DFT results

intermetallic YAg2 [I4/mmm, #139], (001) surface plane, top layer Ag, then Y by DFT (r2SCAN) -> vacuum work function 4.35 eV